orthorhombic VWSi<sub>4</sub>(010) surface [Cmmm], thickness t = 3.9 Å; r²SCAN; surface energy: 2.41 J/m2
PtNi3 [P4/mmm], (110) surface, 5.6 Å film; EAM (force field); surface energy: 2.22 J/m2
α-PbO2-type GeO<sub>2</sub>(100) surface, thickness t = 8.8 Å; PBE+D3 (remark: doubtful: it includes the strain energy of another functional's geometry); surface energy: 1.67 J/m2
tetragonal BeTa<sub>2</sub>(101) surface [I4/mcm], thickness t = 5.6 Å; GGA-PBEsol; surface energy: 3.12 J/m2
Rb2PdC2 [P-3m1], (11-20) surface, 8.0 Å film; GGA-PBE (remark: doubtful: it includes the strain energy of another functional's geometry); surface energy: 0.34 J/m2
tetragonal ZrRuNiSi<sub>2</sub>(100) surface [I-4m2], thickness t = 5.8 Å; r2SCAN+rVV10 (remark: doubtful: it includes the strain energy of another functional's geometry); surface energy: 2.72 J/m2
rhombohedral IrCoSi<sub>4</sub>(11-20) surface [R-3m], thickness t = 7.7 Å; SevenNet-l3i5 (machine-learned potential); surface energy: 1.32 J/m2
tetragonal TiTaRu<sub>2</sub>(110) surface [P4/mmm], thickness t = 8.7 Å; AM05 (remark: doubtful: it includes the strain energy of another functional's geometry); surface energy: 2.68 J/m2
fcc Co(001) surface, thickness t = 20.8 Å; PW91 (remark: doubtful: it includes the strain energy of another functional's geometry); surface energy: 2.80 J/m2; vs experiment: Co (Fm-3m): mean surface energy 2.282 J/m² (high temperature, near melting point)
monoclinic CSi<sub>7</sub>(010) surface [Cm], thickness t = 5.4 Å; GGA-PBEsol; surface energy: 1.24 J/m2
monoclinic LiAgCo<sub>2</sub>O<sub>4</sub>(010) surface [C2/m], thickness t = 7.1 Å; GGA-PBEsol; surface energy: 1.51 J/m2
orthorhombic NiIrSi<sub>2</sub>(100) surface [Pmn2<sub>1</sub>], thickness t = 6.9 Å; GGA-PBEsol; surface energy: 2.30 J/m2
Li2MnCoAs2 [P-4m2], (001) surface, 6.2 Å film; PET-OMat-S (machine-learned potential); surface energy: 0.29 J/m2
ReTe2 [Pa-3], (110) surface, 9.2 Å film; GGA-PBEsol; surface energy: 0.89 J/m2
Ni3Al4 [C2/m], (001) surface, 13.6 Å film; GGA-PBEsol; surface energy: 1.63 J/m2
trigonal Mg<sub>2</sub>ZnO<sub>3</sub>(10-10) surface [P-3m1], thickness t = 7.8 Å; MACE-MPA-0 (machine-learned potential); surface energy: 2.30 J/m2
monoclinic NbWSi<sub>4</sub>(100) surface [C2/m], thickness t = 12.0 Å; GGA-PBE (remark: doubtful: it includes the strain energy of another functional's geometry); surface energy: 2.13 J/m2
trigonal Sc<sub>2</sub>InN<sub>3</sub>(10-10) surface [P-3m1], thickness t = 11.3 Å; GGA-PBEsol (remark: doubtful: it includes the strain energy of another functional's geometry); surface energy: 2.86 J/m2
hexagonal Mn<sub>3</sub>Sn(0001) surface [P6<sub>3</sub>/mmc], thickness t = 8.5 Å; PET-OMat-S (machine-learned potential); surface energy: 1.38 J/m2
Al2Cu [Immm], (110) surface, 9.0 Å film; MACE-MPA-0 (machine-learned potential); surface energy: 0.60 J/m2
hexagonal CaCuP(11-20) surface [P6<sub>3</sub>/mmc], thickness t = 4.0 Å; r²SCAN (remark: doubtful: it includes the strain energy of another functional's geometry); surface energy: 1.14 J/m2
trigonal AgCuAl(11-20) surface [P3m1], thickness t = 7.0 Å; revPBE+D3(BJ) (remark: doubtful: it includes the strain energy of another functional's geometry); surface energy: 1.97 J/m2
trigonal TiCrAlC(10-10) surface [P-3m1], thickness t = 10.3 Å; r²SCAN (remark: doubtful: it includes the strain energy of another functional's geometry); surface energy: 2.94 J/m2
hexagonal Pd<sub>2</sub>BiSb(11-20) surface [P-6m2], thickness t = 10.5 Å; r2SCAN+rVV10 (remark: doubtful: it includes the strain energy of another functional's geometry); surface energy: 0.94 J/m2
Nb2W2Mo [C2/m], (100) surface, 19.7 Å film; GGA-PBE; surface energy: 3.33 J/m2
orthorhombic Ag<sub>2</sub>CuAl<sub>2</sub>(001) surface [Immm], thickness t = 13.6 Å; GGA-PBE; surface energy: 1.20 J/m2
ilmenite CdTiO3 [R-3], (10-11) surface, 17.3 Å film; r²SCAN (remark: doubtful: it includes the strain energy of another functional's geometry); surface energy: 1.20 J/m2
trigonal EuCd<sub>2</sub>As<sub>2</sub>(0001) surface [P-3m1], thickness t = 21.8 Å; GGA-PBE; surface energy: 0.41 J/m2
trigonal In<sub>2</sub>AlSb<sub>3</sub>(11-20) surface [P3m1], thickness t = 4.5 Å; PET-MAD-S 1.6 (machine-learned potential); surface energy: 0.43 J/m2
ZrGeO4 [Cmmm], (010) surface, 10.0 Å film; r²SCAN; surface energy: 1.39 J/m2
monoclinic CoCrSi<sub>2</sub>(100) surface [P2<sub>1</sub>], thickness t = 4.6 Å; GGA-PBE; surface energy: 2.41 J/m2
B27 TiSi(001) surface, thickness t = 7.4 Å; MACE-MPA-0 (machine-learned potential); surface energy: 2.34 J/m2